Computed values

Formula, Space group, System, Functional, Remark, Result
tetragonal MoGeO4, No. 109, -, r2SCAN, -, volume 10 Å3/atom
tetragonal La2YSb2, No. 127, -, r2SCAN, -, volume 32 Å3/atom
rhombohedral SrNiSi2, No. 160, "(11-20)-oriented surface, film 3.9 angstroms in thickness", HSE06, -, ionization potential 3.6 eV
hexagonal Sc3Ru3Ge2Si, No. 189, "(10-10)-oriented surface, film 12.0 angstroms in thickness", vdW-DF2, -, electron work function 4.3 eV
orthorhombic TiWCoPt, No. 47, "lead-on-platinum substitution (Pb_Pt), site fraction 1/8", TM, -, density of electronic states g(E) within roughly 0.4 eV on either side of the Fermi level 0.864 states/eV per atom
tetragonal LaRuSn3, No. 107, "(100)-oriented surface, film 7.1 angstroms in thickness", r2SCAN+SOC, -, electron work function 4.1 eV
orthorhombic Pt5Cu, No. 65, "(010)-oriented surface, film 17.4 angstroms in thickness", PBEsol, -, electron work function 5.7 eV
rhombohedral MgHg2Zn2Te5, No. 160, "(11-20)-oriented surface, film 8.9 angstroms in thickness", HSE06, -, CBM depth below vacuum 3.7 eV
tetragonal Ac4Cd4AsP3O4, No. 107, -, SevenNet-0 (machine-learned potential), -, heat of formation -1.8 eV per atom
orthorhombic TaPd2, No. 71, "(010)-oriented surface, film 3.8 angstroms in thickness", r2SCAN, -, theoretical band gap 0.0 eV
orthorhombic RbCuO2, No. 63, "(100)-oriented surface, film 9.7 angstroms in thickness", HSE06, -, theoretical lowest direct bandgap 3.004 eV
monoclinic Sr2PtI, No. 11, "neutral strontium vacancy defect (Vac_Sr) (7-fold site), 32-atom simulation cell", HSE06, -, density of electronic states g(E) within roughly 0.4 eV on either side of the Fermi level 0.291 states/eV per atom
cubic TiCu2, No. 227, -, PBEsol+DMFT, -, max. long-lived d moment (PM state) 0.954 μB; maximum instantaneous local moment of a d shell 1.855 μB
Ba2MgAg3Zn4, P-4m2, "neutral Ag vacancy (4-fold site), 30-atom cell", HSEsol, -, density of electronic states g(E) within roughly 0.4 eV on either side of the Fermi level 0.505 states/eV per atom
MgV4AlC2, P-6m2, "(11-20) surface, 5.8 Å film", r2SCAN+D3(BJ), -, surface energy per unit area 3.1 J/m2
Sc6PdSi2, P31m, -, r2SCAN+SOC, doubtful: the cell's symmetry or starting geometry may have kept it from a lower structure, density of electronic states g(E) within roughly 0.4 eV on either side of the Fermi level 1.203 states/eV per atom